DFT results

GaAlPAs (11-20) surface (P3m1), film thickness 3.9 Å / DFT (PBEsol) / conduction band minimum below the vacuum level: 3.83 eV
InTe, 2D form / DFT (r2SCAN) / cell parameter a: 4.335 angstrom / average nearest-neighbor distance ⟨d_NN⟩: 2.824 angstrom / vertical height h between the lowest and highest atoms: 5.544 angstrom / mean separation ⟨d⟩ between indium and its 4 closest neighbors: 2.840 angstrom
SnPtS2Se2 (P2/m), Pt_{Se}× center, supercell size: 24 atoms / r2SCAN+D3(BJ) / mean radial displacement of the defect's first coordination shell (positive outward): -0.113 angstrom / largest displacement of a host atom: 0.271 angstrom
Ta2NbN3 (010) surface (Imm2), film thickness 4.5 Å / DFT (r2SCAN) / DOS within ~0.2 eV of E_F: 0.575 states/eV per atom
ZrTeSe, 2D form / PW91 / work function φ: 4.99 eV
cubic SrF2 (111) surface, film thickness 6.6 Å / PW91 / VBM depth below vacuum: 7.24 eV [lab value: SrF2 (Fm-3m): ionisation energy 10.96 eV (printed as work function, Fermi energy plus half the gap)]
Sb2Te3 (R-3m), 2D form, 2L / SevenNet-0+D3(BJ) (machine-learned potential) / cleaving energy: 0.43 J/m^2
NaAlSi (100) surface (P4/nmm), film thickness 8.2 Å / PET-MAD-S 1.6 (machine-learned potential) / γ_surf: 0.70 J/m^2
LaNi2SiGe (Fmm2) / revPBE (remark: doubtful) / DOS within ~0.4 eV of E_F: 0.730 states/eV per atom
GeSi3O8 (Immm), (010) surface, 9.1 Å film / HSE06@PBE / VBM depth below vacuum: 9.16 eV
ZrN, (10-10)-oriented film, thickness of about 8 Å, with substitution of the outermost N by As / DFT (PBE) / work function φ: 4.79 eV
fcc Ba / MS2 / DOS within ~0.2 eV of E_F: 1.615 states/eV per atom / mean Fermi velocity ⟨v_F⟩: 2.309 10⁵ m/s
Ga4GeS8 (C2/m) / HSE06@PBE / calculated largest gap near E_F: 1.543 eV / calculated electronic gap between occupied and empty levels: 1.543 eV
alpha-NiS (10-10) surface, film thickness 9.0 Å / SevenNet-0 (machine-learned potential) / γ_surf: 0.12 J/m^2
ordered Ga0.5Al0.5N (C222), Ga_{Al}× center, 32-atom supercell under -0.5% (110) biaxial strain ({100} of the parent cubic lattice) / DFT (PBE) / mean radial displacement of the defect's first coordination shell (positive outward): 0.056 angstrom / largest displacement of a host atom: 0.056 angstrom
CaCrF4 (I4/mcm), Cl_{F} center, 1 out of 16 / DFT (r2SCAN) / calculated largest gap near E_F: 1.833 eV / calculated electronic gap between occupied and empty levels: 1.833 eV